Calculated properties

| Formula | Case | Functional | Remark | Result |
|---|---|---|---|---|
| amorphous InGaZnO4 of low density (4.75 g/cm³) | O atom (neighbours Ga at 1.77 Å (which has 4 O), Ga at 1.79 Å (4 O); 2.46 Å from the defect) at an O vacancy (charge 0; the missing O was bonded to 1 In, 2 Ga and 1 Zn; nearest metals Ga at 1.6 Å, In at 2.1 Å, Ga at 2.2 Å, Zn at 2.5 Å and Ga at 2.9 Å) | r²SCAN | not checked against measurements; a learned potential made the glass; with the core hole its sign may differ | initial-state ΔBE(O 1s) vs. the O mean in the defect-free film -1.08 eV; change in the atom's initial-state O 1s binding energy on introducing the defect -0.41 eV |
| S-doped GaAs (F-43m, 8.1×10²⁰ cm⁻³, 3.7% of As sites substituted) | periodic array of neutral dopants, at the undoped r2SCAN lattice, no spin-orbit coupling | TASK on r2SCAN geometries | not checked against measurements | doped-to-undoped band velocity ratio at the Fermi surface, corrected for supercell band folding 0.90; spectral weight retained by the unfolded band at EF 89 %; S-projected weight of the band at EF 5.6 %; replaced-atom character of the undoped band at the Fermi surface 1.4 % |
| baddeleyite-type hafnium oxide | As dopant on a Hf site, net spin 1 μB at charge -4 and 0 μB at charge -5 | DD-r2SCAN | it has rearranged away from the named sites; one charge is never the lowest (negative U); the host also self-traps holes; such values missed their lab check | full width at half maximum of the emission band at 0 K for hole capture at charge -5 0.45 eV |
| Ir(CH2CHCH2)(CO)2* → Ir(CH2CHCH2)(CO)* + CO* step on the Si-terminated IrSi(011) surface, indexed with b < a < c | - | rev-vdW-DF2 | this method puts whole depositions too far uphill | ΔE_rxn (species adsorbed separately) -0.24 eV |
| loss of Cl⁻ from InOCl on gas-phase electron attachment to leave neutral InO | - | PBE0-D3(BJ)//ωB97X-D3(BJ) | not checked against measurements | 0 K thermochemical limit for the reaction -0.38 eV |
| elementary step CH3CH(CH2)NCHCNC(CH2)CH2* + * → CH3CH(CH)NCHCNC(CH2)CH2* + H* on Ni(111) | - | harmonic transition-state theory on RPBE//rev-vdW-DF2 | - | log10(k1/s⁻¹), forward step, T = 200 °C 9.1; log10(k1/s⁻¹), forward step, T = 300 °C 9.8; log10(k1/s⁻¹), forward step, T = 400 °C 10.4; log10 kb (s⁻¹ per site, unit coverages) at 300 °C 8.0 |
| Al(111) with a terrace Cl coverage of 3.6 nm⁻² | etch step *AlCl2 + *Cl → AlCl3(g) (the Al is an adatom, and takes Cl from the terrace), 1.10 nm² cell | r2SCAN+rVV10 | - | ΔZPE‡ -0.01 eV |
| bare 4H-SiC(11-20) | surface Si atom (bonded to 3 C; 0.3 Å below the surface's top heavy atom; one of 8 alike) | r2SCAN on r2SCAN+rVV10 geometries | - | initial-state Bader charge of Si (no core hole) 2.59 e; Bader charge of Si with the core hole (hole charge included) 1.79 e; range (max − min) of Si 2p3/2 shifts over like atoms in the initial-state approximation 0.28 eV |
| bare TiN(100) | reaction EtOH → C2H5O* + H* (by C-H scission, with the H going to the surface's N; EtOH = ethanol), 1.16 nm² cell, gas at 10 Pa | transition-state theory on optB88-vdW//r2SCAN+rVV10 | r2SCAN+rVV10 missed its lab check on sticking probabilities; the product can fall back, so it assumes a further step that takes 1 s; with estimated vibrations | log₁₀ of the net reaction rate per surface site (s⁻¹) at 150 °C, side reactions ignored -16.0; log₁₀ of the net reaction rate per surface site (s⁻¹) at 250 °C, side reactions ignored -15.3; log₁₀ of the net reaction rate per surface site (s⁻¹) at 350 °C, side reactions ignored -14.9; log₁₀ of the net reaction rate per surface site (s⁻¹) at 450 °C, side reactions ignored -14.5 |
| clean (110) surface of molybdenum | MoCl5 adsorbed on a full inhibitor layer of pentanenitrile (bound by BuCN → C5H8N* + ½ H2; 2.6 per nm²), less one molecule per cell,, 1.54 nm² cell | optB88-vdW//r2SCAN+rVV10 | not checked against measurements | energy of molecular adsorption, with negative values meaning bound -5.46 eV |
| gas-phase fragmentation of Ni(N2) into atomic nickel and N2 | - | r2SCAN-D4//ωB97X-D3(BJ) | not checked against measurements; an electronic state is unsure | energy required to break the bond at T = 0 K 0.89 eV |
| GaN (wurtzite), Sc content 41.7% of all cation sites, adjacent basal planes filled in turn by Sc | stress-free, Ga28Sc20N48 cell, lowest unconstrained path found for polarization reversal in 48 formula units | r2SCAN+rVV10 | - | volume per cation at the transition state 25.60 Å³; ratio of lattice constants c/a at the transition state 1.625; calculated E_gap (at the transition state) 2.50 eV |
| amorphous SiO2 with 4.1 OH/nm² | band of the Si-O stretch of OH bonded to Si (mixed with the motion of the slab's own bonds; the higher in wavenumber of 2 such; 2 modes per cell) at the reacting site before the step O-H* + O-Hf(C5H5)(NMe2)2* → (O)2Hf(C5H5)(NMe2)* + HNMe2 (earlier: HfCp(NMe2)3 binds at O-H and loses NMe2 as HNMe2), 1.5 nm² cell | GGA-PBEsol | not checked against measurements; one small patch, and a learned potential made the glass | per-cell infrared absorption intensity for light polarized normal to the surface 270 km/mol |
| loss of H⁻ from CH2CHO on gas-phase electron attachment to leave neutral CHCHO | parent molecule: vinoxy radical | PBE0-D3(BJ)//ωB97X-D3(BJ) | not checked against measurements; a species has a lower, rearranged form | 0 K thermochemical limit for the reaction 4.00 eV |
| electron-induced ion-pair dissociation of gaseous IrCl3(NH2) into NH2⁺ and IrCl3⁻ | - | CCSD(T)//ωB97X-D3(BJ) | not checked against measurements; a ground state's spin is unsure | 0 K thermochemical limit for the reaction 10.32 eV |
| cubic dysprosium oxide | Ca dopant on a Dy site, on the 8a site with 6 O neighbours at a mean 2.28 Å | HSE06 | a lower state may be missing; a charge may not be stable; not checked against measurements | zero-phonon line energy E_ZPL for capture of an electron by the defect with charge 0 4.90 eV; E_rel (e⁻ capture at q = 0) 1.13 eV; ⟨ħω⟩ (e⁻ capture, initial q = 0) 46 meV; lower-bound estimate of the Huang–Rhys parameter S for electron trapping in charge state 0 24.7; classical barrier for nonradiative electron capture in the 0 charge state 3.17 eV; vertical emission energy for radiative electron capture by the 0 state 3.78 eV |